Crystal & Case & Functional & Remark & Fermi level above the monoclinic HfO$_2$ VBM at which charge states +2 and +1 have equal formation energy [eV] & Fermi level above the monoclinic HfO$_2$ VBM at which charge states -1 and -2 have equal formation energy [eV] \\
\hline
vacant O site near the interface of (001)-oriented monoclinic HfO$_2$ on amorphous SiO$_2$ & within monoclinic HfO$_2$, 1.5 Å away from interface no. 1 & HSE06 & one site in one model; a metastable level; the defect moves or rebonds away from this site; this method missed its lab check & 4.26 & 5.21 \\